Q: What does r²SCAN give for CaAgGe2O6 (space group C2/c)?
A: The B_0 is 68 GPa.